Within r2SCAN, Cu6GaSi (P-6m2) is found to have a bulk modulus of 157 GPa. Within r2SCAN, In1 La1 Mg2 (No. 216) is found to have a mean Bader charge (La) of 0.89 e, a mean Bader charge (Mg) of 0.58 e and a mean Bader charge (In) of -2.04 e. Within r2SCAN, CaNiAl4 (Pmma) is found to have a shear modulus of 64.6 GPa, a Young's modulus of 152 GPa, a Poisson ratio of 0.18, a density of 3.28 g/cm³, a hydrostatic bulk modulus of 78.1 GPa and a universal anisotropy index of 0.26. InSiTe3 (P-31m) was studied in r2SCAN+rVV10, where its field gradient Vzz (In) equals -1.13 ×10²¹ V/m², its field gradient's asymmetry (In) equals 0.00, its quadrupole coupling size (In) equals 21.2 MHz, its highest NQR line (In) equals 3.53 MHz, its field gradient Vzz (Si) equals -2.73 ×10²¹ V/m² and its field gradient's asymmetry (Si) equals 0.00. Au2 S4 Sr1 (No. 88) was studied in r2SCAN, where its formation energy equals -0.79 eV/atom. Within r2SCAN, Co1 Mo1 Pt1 V1 (No. 47) is found to have a nearest neighbours (Co–Pt) of 2.65 Å and a nearest neighbours (V–Mo) of 2.65 Å. Pt1 Rh1 Sc1 Y1 (No. 99) was studied in r2SCAN, where its electrons per atom (filled shells, Pt 5d) equals 9.0 and its band centre from the Fermi level (filled shells, Pt 5d) equals -3.70 eV. Ba1 Np2 Rb2 S7 (No. 139) was studied in r2SCAN+rVV10, where its distance to the next valence band of its spin equals 0.44 eV. Within r2SCAN+rVV10, Ba1 Ca1 Ge1 Se4 (No. 11) is found to have a mean Bader charge (Ba) of 1.49 e, a mean Bader charge (Ca) of 1.53 e, a mean Bader charge (Ge) of 1.04 e and a mean Bader charge (Se) of -1.01 e. TiCoGa (P-62m) was studied in r2SCAN, where its states at the Fermi level per eV per atom of its element (Ti 3d) equals 0.60, its states at the Fermi level per eV per atom of its element (Co 3d) equals 0.50, its states at the Fermi level per eV per atom of its element (Ga 4s) equals 0.012 and its states at the Fermi level per eV per atom of its element (Ga 4p) equals 0.30. Bi1 S8 Ti4 (No. 5) was studied in r2SCAN, where its band centre from the valence band top (filled shells, S 3p) equals -3.62 eV. O6 Pu1 Tl1 V1 (No. 5) was studied in r2SCAN, where its sizes of spin moments (with spin-orbit coupling, Pu) equals 1.53 μB and its net spin moment (with spin-orbit coupling) equals 1.88 μB per formula unit. Ag(NH3)2F·2NH3 (No. 52) was studied in r2SCAN+SOC, where its valence spin splitting equals 0.00 meV, its valence spin splitting coefficient α equals 0.00 eV Å, its conduction spin splitting equals 0.00 meV and its conduction spin splitting coefficient α equals 0.00 eV Å. Pd6 Pt1 Zn2 (No. 136) was studied in r2SCAN, where its mean Bader charge (Pd) equals -0.13 e, its mean Bader charge (Pt) equals -0.43 e and its mean Bader charge (Zn) equals 0.61 e. Ag5 Cl8 K1 (No. 2) was studied in r2SCAN+rVV10, where its mean Bader basin volume (K) equals 23.2 Å³, its mean Bader basin volume (Ag) equals 18.0 Å³ and its mean Bader basin volume (Cl) equals 26.7 Å³. Within r2SCAN, Ba2Pd6BP (R-3m) is found to have an electrons per atom (filled shells, Ba 5p) of 6.0, a band centre from the Fermi level (filled shells, Ba 5p) of -13.48 eV, an electrons per atom (filled shells, Pd 4d) of 9.4, a band centre from the Fermi level (filled shells, Pd 4d) of -3.06 eV, an electrons per atom (filled shells, B 2p) of 2.5 and a band centre from the Fermi level (filled shells, B 2p) of -3.93 eV. Ba2 Cr2 O13 Ti4 (No. 12) was studied in r2SCAN+U shifted to the HSE06 gap, where its onset of direct absorption at 1 per μm equals 3.96 eV, its calculated onset above band gap equals 0.32 eV, its onset of direct absorption at 10 per μm equals 4.39 eV, its direct absorption at 589 nm equals 0.00 per μm and its efficiency of an ideal solar cell 0.5 μm thick by direct absorption equals 0.2 %. Within r2SCAN+rVV10, Cs4 Ga2 Se5 (No. 2) is found to have a bulk modulus of 16 GPa. Sc5 Si2 Te1 (No. 140) was studied in r2SCAN, where its bulk modulus equals 83 GPa. Within r2SCAN, Al3 B1 C3 (No. 194) is found to have a mean electron effective mass of 0.69 m_e. ZnCrSnF6 (Cc) was studied in r2SCAN+U, where its elastic constant (C44) equals 13.2 GPa, its elastic constant (C55) equals 14.6 GPa, its elastic constant (C66) equals 15.2 GPa, its elastic constant (C15) equals -3.4 GPa, its elastic constant (C25) equals 4.0 GPa and its elastic constant (C35) equals -2.5 GPa. Within r2SCAN, Ni1 Si2 Y1 Zn1 (No. 119) is found to have a states at the Fermi level of 0.22 per eV per atom. Ge3 Sr1 Zn1 (No. 107) was studied in r2SCAN, where its field gradient Vzz (Sr) equals -1.29 ×10²¹ V/m², its field gradient's asymmetry (Sr) equals 0.00, its quadrupole coupling size (Sr) equals 9.51 MHz, its highest NQR line (Sr) equals 1.58 MHz, its field gradient Vzz (Zn) equals -1.36 ×10²¹ V/m² and its field gradient's asymmetry (Zn) equals 0.00. Mo1 Ru1 Si1 (No. 62) was studied in r2SCAN, where its mean Bader basin volume (Mo) equals 14.3 Å³, its mean Bader basin volume (Ru) equals 16.3 Å³ and its mean Bader basin volume (Si) equals 11.2 Å³.